{"formula": "Sn on Zn's site near the interface of amorphous Al2O3 on amorphous InGaZn4O7", "case": "0.3 Å into the amorphous Al2O3 from interface 2, at a site bonded to 3 O", "xc": "hybrid DFT (HSE06)", "remark": "one site in one model; shallow levels aren't counted", "equilibrium charge state for EF = E_VBM of a-InGaZn4O7 [e]": 2, "q at EF = E_CBM of amorphous InGaZn4O7 [e]": 0.00}